Simulation summary

Calculations on a Ga4Al2Sb3As3(0 1 0) slab (Cm, no. 8) (12.5 Å slab) with PBEsol yield an E_surf of 0.60 J m⁻².
With PBE, we obtain for the (100) surface of LaCu2Ge2 (I4/mmm) (8.4 Å film) (remark: doubtful: it includes the strain energy of another functional's geometry) an E_surf of 1.25 J m⁻².
Calculations on a GaVS4(1 1 0) slab (Cmcm, no. 63) (16.9 Å slab) with PET-OMAD-S (machine-learned potential) yield an E_surf of 0.81 J m⁻².
Calculations on a TiHfCN(11-20) slab (R-3m, no. 166) (6.3 Å slab) with MACE-MPA-0 (machine-learned potential) yield an E_surf of 2.83 J m⁻².
With SCAN, we obtain for an InGaAlAs3(1 0 0) slab (Imm2, no. 44) (8.2 Å slab) (remark: doubtful: it includes the strain energy of another functional's geometry) an E_surf of 0.70 J m⁻².
Calculations on a Sr2PbO4-type cadmium stannate(0 1 0) slab (5.0 Å slab) with MACE-MPA-0 (machine-learned potential) yield an E_surf of 0.82 J m⁻².
Calculations on an IrNi2Au(1 1 0) slab (Pmmm, no. 47) (4.3 Å slab) with PBEsol (remark: doubtful: it includes the strain energy of another functional's geometry) yield an E_surf of 1.96 J m⁻².
With PBE, we obtain for the (11-20) surface of Ga2AlSb3 (P3m1) (6.6 Å film) an E_surf of 0.50 J m⁻².
Calculations on a CuSc(0 1 0) slab (Cmcm, no. 63) (4.9 Å slab) with PBEsol yield an E_surf of 1.30 J m⁻².
Calculations on the (100) surface of GeC3 (Imm2) (7.1 Å film) with PET-OMat-S (machine-learned potential) yield an E_surf of 0.56 J m⁻².
Calculations on the (11-20) surface of CoAgAs2 (P-3m1) (3.8 Å film) with LDA (remark: doubtful: it includes the strain energy of another functional's geometry) yield an E_surf of 0.79 J m⁻².
With r2SCAN, we obtain for a Li4PH(0 0 1) slab (I41/a, no. 88) (9.0 Å slab) an E_surf of 0.73 J m⁻².